PBEsol predicts that adsorbed H* on the (111) facet of Pt (platinum) (space group Fm-3m, no. 225) (H adsorbed mid-terrace on unreconstructed vicinal (332), coordinated to 1 terrace Pt, close-packed B-type steps (triangular microfacet), terrace width 12.8 Å, one H per 8.3 Å of step) has a height relative to the unrelaxed terrace of 1.66 Å and a d_min(H-Pt) of 1.55 Å.
rev-vdW-DF2 gives the band of the O-H stretch of OH bonded to Si (3 modes per cell) at the reacting site before the step O-H* + MoOCl4 → O-MoOCl3* + HCl on SiO2(101) (α-cristobalite, 4.9 single silanols/nm²) (1.6 nm² surface cell) a d_avg of the bonds involved in the stretching mode of 0.976 Å.
r2SCAN ΔSCF on r2SCAN+rVV10 geometries gives an O atom (bonded to H and C, and to Al of the surface) of intact adsorbed iPrOH on clean α-Al2O3(0001) slab (surface coverage 0.73 nm⁻²) (remark: not checked against measurements) a core-level O 1s binding-energy shift (relative to O bonded to H and C in gaseous iPrOH) of 1.29 eV, an initial-state part of the O 1s shift (relative to O bonded to H and C in gaseous iPrOH) of 2.50 eV and a final-state (screening) part of the O 1s shift (relative to O bonded to H and C in gaseous iPrOH) of -1.21 eV.
harmonic transition-state theory on RPBE//rev-vdW-DF2 predicts that H loss from cyclo[C(CH2CH3)CH2CH2CH2CH]* to the surface, giving cyclo[C(CH2CH3)CH2CH2CHCH]* + H*, on Rh(111) (remark: the reactant is unbound in this method, so this means little) has a log10(kf/s⁻¹) at 200 °C of 9.2, a log10(kf/s⁻¹) at 300 °C of 9.9 and a log10(kf/s⁻¹) at 400 °C of 10.4.
r2SCAN+rVV10 gives the band of the Ge-H stretch of GeH bonded to three Ge (one mode per cell) at the reacting site after the step Ge-H* + HfCl4 → Ge-HfCl3* + HCl on Ge(100)-(2×1), with one H on each dimer atom (1.3 nm² cell) (remark: not checked against measurements; this method's intensities are noisy on Si and Ge, and weak ones by twofold or more; the product may have lower forms) an absolute IR intensity A per cell (E-field perpendicular to the surface) of 16 km/mol.
PBEsol ΔSCF on HSE06 geometries gives an O atom (bonded to 2 Si at 1.63 to 1.64 Å with an angle of 134°; 5.4 Å from the defect's centre; 3.6 Å into the amorphous SiO2 from the interface) at an O vacancy (charge 0; 0.5 Å into the monoclinic HfO2 from the interface) in a stack of m-HfO2(001)/a-SiO2 heterostructure (remark: atoms' shifts narrowly missed their lab check; one small model of the interface) a ΔBE (O 1s, same atom, with defect minus without) of -0.23 eV, an initial-state O 1s binding energy shift relative to the same atom in the defect-free structure of -0.24 eV and a final-state contribution to the O 1s core-level shift relative to the same atom without the defect of 0.01 eV.
r2SCAN+rVV10 predicts that the reaction N-H* + RuCpEt(CO)2 → N-RuEt(CO)2* + CpH (RuCpEt(CO)2 = dicarbonyl(cyclopentadienyl)(ethyl)ruthenium) at a full inhibitor layer of acetylacetone (enol) (bound by Hacac + NH2* → C5H7O2* + NH3; 3.4 per nm²), less one molecule per cell, on amorphous Si3N4 with 4.3 NH2 and 4.3 NH per 100 Å² of surface (surface cell area 1.16 nm²) (remark: not checked against measurements; an unconfirmed saddle; its edge-sharing tetrahedra may be unusually reactive; one patch of a glass that a learned potential made; the slab has a lower form) has a transition-state level, with the zero of energy at the separated reactants of 1.68 eV, a reaction barrier from the adsorbed state of 2.54 eV and a change in transition-state energy on inhibition, inhibited minus uninhibited, most favourable site on each surface of 0.82 eV.
rev-vdW-DF2 predicts that C in place of one Ni atom 0.7 Å below the Ni-terminated δ-Ni2Si(100) surface (axes b < a < c, C relaxes off the site) has a C z-coordinate relative to the top atoms of the clean slab (positive towards vacuum) of -0.55 Å, a C displacement from the ideal lattice site of 0.83 Å, a C–Si nearest-neighbour distance of 1.89 Å, a C–Ni nearest-neighbour distance of 1.95 Å, a net charge on carbon (Bader partitioning) of -1.62 e and a largest shift in a host atom's position of 1.00 Å.
r²SCAN gives Au on Ga's site in zinc-blende GaAs (space group F-43m) (remark: this charge state isn't settled) a nearest-neighbour Au–As distance, charge state 0 of 2.47 Å and an off-centre displacement of the Au atom at charge 0 of 0.13 Å.
transition-state theory on r2SCAN+rVV10 gives the reaction O-H* + Ru(dmbd)(CO)3 → O-Ru(CO)3(dmbd·H)* (Ru(dmbd)(CO)3 = tricarbonyl(2,3-dimethylbutadiene)ruthenium) on hydroxylated (-111) surface of monoclinic ZrO2, with 4.5 bridging OH groups per nm² (in-plane cell area 1.33 nm², pressure of the gas 10 Pa) (remark: this method missed its lab check on sticking probabilities; a higher saddle may lie on the way; a lower path may exist; with estimated vibrations) a log10 of the frequency factor for reaction of the adsorbed molecule in s⁻¹ at 250 °C of 10.7 and a decadic logarithm of the rate coefficient in s⁻¹ for reaction out of the adsorbed state at 250 °C of -3.5.
r2SCAN+rVV10 gives tin-alloyed rutile TiO2 containing 1 Sn in place of Ti per 8 formula units ((101) thin film with in-plane lattice fixed to that of RuO2, P-1 structure, axes as in undistorted rutile) (remark: this method missed its lab check; functionals disagree on whether it's polar; for one orientation of the dopants; r2SCAN+rVV10 missed a lab check of how strain shifts anatase's soft mode; undoped rutile TiO2 comes out much too soft) a soft-mode frequency along the a axis of 30 1/cm, a wavenumber of the soft transverse optical phonon polarised along b of 30 1/cm, a soft-mode wavenumber along c of 30 1/cm, a soft-mode share of the a-axis lattice permittivity of 0.83, a soft-mode dielectric strength normalised to the sum over all polar phonons (E ∥ b) of 0.72 and a fractional soft-mode contribution to ε_ion along c of 0.31.
transition-state theory on rev-vdW-DF2//r2SCAN+rVV10 predicts that the etch step (*Si)Ge(OH)3 + H2O(g) → *SiH + Ge(OH)4(g) (H2O breaking the last Ge-Si back bond) on Si(111) with one H bonded to every outermost Si atom (1.15 nm² supercell) (remark: r2SCAN+rVV10 missed its lab check on barriers) has a lg(r/s⁻¹) per free surface site at 25 °C, starting from the gas at a pressure of 1 Torr of -23.7, a lg(r/s⁻¹) per free surface site at 250 °C, starting from the gas at a pressure of 1 Torr of -12.9, a lg(r/s⁻¹) per free surface site at 600 °C, starting from the gas at a pressure of 1 Torr of -7.0, a log10 k (k in s⁻¹) at 25 °C, starting from the adsorbed state of -20.0, a log10 k (k in s⁻¹) at 250 °C, starting from the adsorbed state of -6.4 and a log10 k (k in s⁻¹) at 600 °C, starting from the adsorbed state of 0.8.